silicon substituting for aluminum near the interface of amorphous Al$_2$O$_3$ on amorphous SiO$_2$, 0.1 Å deep in the a-Al$_2$O$_3$ layer measured from interface 2, bonded to 4 O; r2SCAN (remark: one site in one model; the glass itself may hold the carrier; includes a wider rearrangement of the stack; not converged with the cell's size; the same calculation in HSE06 missed its lab check); transition level above valence band of amorphous Al2O3 (+1/-1): 3.59 eV